Task: estimate the r²SCAN on HSE06 geometries result for Be on the Ga site next to a vacant As site in zinc-blende GaAs [F-43m] (charge +1, spin 1/2, about Cs symmetry, nucleus: As with 4 Ga at 2.45 to 2.47 Å, 2.45 Å from the atom with the most spin) (remark: this charge is never the stable one; the isotropic part lacks core polarization; in a test radical the isotropic part was over 25% off the all-electron value).
Answer: isotropic part of the ⁷⁵As hyperfine interaction 47.4 MHz and b(⁷⁵As) (anisotropic hf term, A∥ = a + 2b) 16.1 MHz